Calculated properties

In3Ga2P3As2 in No. 160 (at a pressure of 2 GPa) was studied in PBEsol, where its wavenumber of the lowest-lying optical phonon at the Brillouin zone centre (negative if imaginary) equals 35.37 cm⁻¹.